* ordered Ge0.25Si0.75 in P-4m2, ruthenium replacing silicon, chemically ordered alloy, 1c position with a first shell of 4 Si at a mean radius of 2.36 Å: DD-RSH-CAM (remark: a further charge may be stable; this method missed its lab check) sole stable charge state 0.00 e
* Al7BN8 in Cm, oxygen replacing nitrogen, ordered alloy, 2a site coordinated by 1 B and 3 Al at an average distance of 1.83 Å: r2SCAN with HSE06 band edges (remark: a lower state may be missing; a further charge may be stable; this method missed its lab check) sole stable charge state 1 e
* bixbyite indium oxide in Ia-3, argon interstitial defect: r2SCAN with HSE06 band edges (remark: the carriers may be the host's own; a lower state may be missing; a further charge may be stable) sole stable charge state 0.00 e
* wurtzite gallium nitride in P63mc, indium replacing gallium: HSE06 sole stable charge state 0.00 e
* zincblende indium phosphide in F-43m, argon interstitial defect: DD-RSH-CAM (remark: a lower state may be missing; this method missed its lab check) sole stable charge state 0.00 e
* diamond cubic silicon, platinum interstitial defect: DD-RSH-CAM (remark: a lower state may be missing; a further charge may be stable; this method missed its lab check) sole stable charge state 0.00 e
* 2H-molybdenum disulfide in P63/mmc, tellurium replacing sulfur: HSE06 sole stable charge state 0.00 e
* zincblende indium arsenide in F-43m, nitrogen replacing arsenic: DD-RSH-CAM (remark: this method missed its lab check) sole stable charge state 0.00 e
* 2H-tungsten diselenide in P63/mmc, platinum interstitial defect: r2SCAN+rVV10 with HSE06 band edges (remark: a lower state may be missing; a further charge may be stable) sole stable charge state 0.00 e
* rutile GeO2 in P42/mnm, Hf on Ge's site: HSE06 sole stable charge state 0.00 e
* GeAsSe in Pnna, interstitial Na: r2SCAN+rVV10 with HSE06 band edges (remark: the carriers may be the host's own; a lower state may be missing; a further charge may be stable) sole stable charge state 1 e
* germanium-I, tin on a lattice site: r2SCAN with HSE06 band edges (remark: this method missed its lab check) sole stable charge state 0.00 e